H-decorated N vacancy close to the interface of Si3N4 on Si(001), 0.1 Å deep in Si, measured from interface 1 / hybrid DFT (HSE06) (remark: one site in one model; shallow levels aren't counted; includes a wider rearrangement of the stack) / stable defect charge state q from VBM to CBM of Si: 0.00 e
Si dangling bond (backed by two N and one O) with added F near the interface of Si2N2O on Si(001), a-Si2N2O side of interface 2, d = 3.4 Å / hybrid DFT (HSE06) (remark: one site in one model; shallow levels aren't counted; a lower structure may be missing) / stable defect charge state q from VBM to CBM of Si: 0.00 e
near-interface Si2O≡Si• center with added Cl in Al2O3/Si(001), interface 2 (lower Si(001) face in contact with Al2O3), 0.6 Å into the Si / DFT (r2SCAN) (remark: one site in one model; shallow levels aren't counted; a lower structure may be missing) / stable defect charge state q from VBM to CBM of Si: 0.00 e
missing N atom near the interface of a Si4O5N2 film on Si(001), 3-coordinated site (all Si) in amorphous Si4O5N2, 3.7 Å away from interface 2 / HISS (remark: one site in one model; shallow levels aren't counted; the defect moves or rebonds away from this site) / stable defect charge state q from VBM to CBM of Si: 1 e
near-interface dangling-bond defect on a Si atom bonded to three O atoms, in SiO2 on (111) silicon (model 2), a-SiO2 side of interface 1, d = 1.2 Å / DFT (r2SCAN) (remark: one site in one model; shallow levels aren't counted) / stable defect charge state q from VBM to CBM of Si: 0.00 e
Si dangling bond (backed by two Si and one O) with added NH2 near the interface of HfO2 on Si(001), 0.5 Å inside the Si from interface 1, where its top (001) surface meets HfO2 / DFT (r2SCAN) (remark: one site in one model; shallow levels aren't counted; a lower structure may be missing) / stable defect charge state q from VBM to CBM of Si: 0.00 e
Si dangling bond (backed by two Si and one O) with As in place of the Si near the interface of HfO2/SiO2 on Si(001), 0.6 Å inside the Si from interface 1, where its top (001) surface meets SiO2 / DFT (r2SCAN) (remark: one site in one model; shallow levels aren't counted) / stable defect charge state q from VBM to CBM of Si: 0.00 e